model 2 of the SiO$_{2}$/Si(111) interface, Si dangling bond (backed by three Si, a centre of the Pb family) (charge 0; spin moment 1 μB; 1.1 Å into the Si from the interface; nearest its centre are Si at 0.0 Å, Si at 2.3 Å and Si at 2.3 Å) in a stack by PBEsol on HSE06 geometries (remark: atoms' shifts narrowly missed their lab check; one small model of the interface) → defect-induced initial-state ΔE$_{B}$(Si 2p) for one atom at a distance of 0.0 Å from the defect center 0.18 eV, mean defect-induced chemical shift of the silicon 2p binding energy (initial state, 3 atoms at 2.3 Å from the defect centre) 0.03 eV, defect-induced initial-state ΔE$_{B}$(O 1s) for one atom at a distance of 3.7 Å from the defect center 0.01 eV, mean defect-induced chemical shift of the silicon 2p binding energy (initial state, 2 atoms at 3.7 Å from the defect centre) 0.01 eV, mean defect-induced chemical shift of the silicon 2p binding energy (initial state, 6 atoms at 3.8 Å from the defect centre) 0.01 eV, defect-induced initial-state ΔE$_{B}$(O 1s) for one atom at a distance of 3.9 Å from the defect center 0.00 eV
heterostructure of SiO$_{2}$ on 4H-SiC with (1$\bar{1}$00) substrate orientation, C on Si's site (charge +1; spin moment 1 μB; 2.3 Å into the 4H-SiC from the interface; nearest its centre are C at 0.0 Å, C at 1.5 Å and C at 1.5 Å) in a stack by PBEsol on HSE06 geometries (remark: atoms' shifts narrowly missed their lab check; one small model of the interface) → initial-state Si 2p BE shift due to the defect for the atom with the highest of 3 distinct values 2.8 Å from its center 0.70 eV, defect-induced initial-state ΔE$_{B}$(C 1s) for one atom at a distance of 2.9 Å from the defect center 0.44 eV, defect-induced initial-state ΔE$_{B}$(Si 2p) for one atom at a distance of 2.9 Å from the defect center 0.64 eV, mean defect-induced chemical shift of the silicon 2p binding energy (initial state, 2 atoms at 3.0 Å from the defect centre) 0.59 eV, defect-induced initial-state ΔE$_{B}$(Si 2p) for one atom at a distance of 3.1 Å from the defect center 0.62 eV, defect-induced initial-state ΔE$_{B}$(O 1s) for one atom at a distance of 3.2 Å from the defect center 0.56 eV
amorphous SiO2 on monolayer MoS2, O vacancy (charge +2; 2.7 Å into the amorphous SiO2 from the interface; nearest its centre are Si at 2.3 Å, O at 2.4 Å and O at 2.6 Å) in a stack by PBEsol on HSE06+D3(BJ) geometries (remark: atoms' shifts narrowly missed their lab check; one small model of the interface; atoms move off their sites; not converged with the cell's size) → initial-state Si 2p core-electron binding energy shift (ΔCEBE) induced by the defect on one atom lying 3.9 Å from its centre, the 2nd of 3 classes at that radius from highest to lowest value 1.26 eV, initial-state Si 2p BE shift due to the defect for the atom with the highest of 3 distinct values 3.9 Å from its center 1.90 eV, defect-induced chemical shift of the oxygen 1s binding energy (initial state, one atom, lower-valued of 2 environments at 4.0 Å from the defect centre) 1.44 eV, change in O 1s binding energy on introducing the defect (initial-state model, single atom, higher in value of 2 kinds of site 4.0 Å from the defect centre) 2.45 eV
HfO$_{2}$/SiO$_{2}$ (IL)/Si(001), O vacancy (charge 0; 2.6 Å into the amorphous SiO2 from the SiO2/HfO2 interface nearest the channel's lower face; nearest its centre are Si at 1.4 Å, Hf at 2.0 Å and O at 2.6 Å) in a stack by PBEsol on HSE06 geometries (remark: atoms' shifts narrowly missed their lab check; one small model of the interface) → defect-induced initial-state ΔE$_{B}$(Si 2p) for one atom at a distance of 3.8 Å from the defect center 0.00 eV, defect-induced initial-state ΔE$_{B}$(O 1s) for one atom at a distance of 4.1 Å from the defect center 0.22 eV